| formula | space group | case | theory | remark | result |
|---|---|---|---|---|---|
| wurtzite GaN | P6_3mc | Pt substituting for Ga, charge +1, spin 1, about Cs symmetry, nucleus: N with 3 Ga at 1.94 to 1.99 Å and 1 Pt at 2.03 Å, 2.03 Å from the atom with the most spin, mean of 2 alike | r²SCAN on HSE06 geometries | the ground state is unsure; in a test radical the isotropic part was over 25% off the all-electron value | isotropic ¹⁴N hfcc 13.9 MHz; ¹⁴N dipolar HFCC A_dip (A∥ = A_iso + 2A_dip) 4.41 MHz |
| cubic BN | F-43m | Be substituting for B paired with Be substituting for B, charge -1, spin 1/2, about C2v symmetry, nucleus: N with 2 B at 1.49 Å and 2 Be at 1.69 to 1.70 Å, with the most spin | r²SCAN on HSE06 geometries | in a test radical the isotropic part was over 25% off the all-electron value | isotropic ¹⁴N hfcc 19.1 MHz; ¹⁴N dipolar HFCC A_dip (A∥ = A_iso + 2A_dip) 18.6 MHz |
| wurtzite AlN | P6_3mc | Mg substituting for Al paired with Zr substituting for Al, charge -1, spin 1/2, about Cs symmetry, nucleus: N with 3 Al at 1.86 to 1.87 Å and 1 Zr at 2.25 Å, 2.25 Å from the atom with the most spin | DFT-HSE06 | - | isotropic ¹⁴N hfcc -2.74 MHz; ¹⁴N dipolar HFCC A_dip (A∥ = A_iso + 2A_dip) 1.49 MHz; ¹⁴N nuclear quadrupole coupling constant 0.33 MHz; nuclear quadrupole coupling asymmetry η 0.43; spin-up minus spin-down electron count in the atom's Voronoi cell 0.052 electrons; PAW-sphere s spin population of the atom -0.001 electrons |